Calculated properties

| Formula | Symmetry | System | Functional | Result |
|---|---|---|---|---|
| Mo | Im-3m | interstitial Cl at the 1/2⟨111⟩ screw dislocation, Burgers vector 1/2⟨111⟩, line along ⟨111⟩, one defect per 8.1 Å of line | PBEsol | distance from Cl to its nearest atom (in the bulk) 2.15 Å; Löwdin charge of Cl (in the bulk) 0.50 e |
| Ge | Fd-3m | interstitial Cl at the 90° Shockley partial, Burgers vector 1/6⟨112⟩, line along ⟨110⟩, glide plane (111), core structure: glide set, with the double-period reconstruction, one defect per 16.1 Å of line | r2SCAN | distance from Cl to its nearest atom (in the bulk, charge +1) 2.27 Å; Löwdin charge of Cl (in the bulk, charge +1) -0.06 e |